According to r2SCAN with HSE06 band edges, substitutional lithium on the strontium site in Sr6YAl(BO3)6 (R-3) (remark: further charges may be stable) has an emission bandwidth at 300 K for electron capture by a center of charge 0 of 0.82 eV. At the r2SCAN with HSE06 band edges level, substitutional tin on the indium site in ordered In0.25Al0.75As (P-43m) shows an emission FWHM at 300 K for hole capture in charge state 0 of 0.21 eV.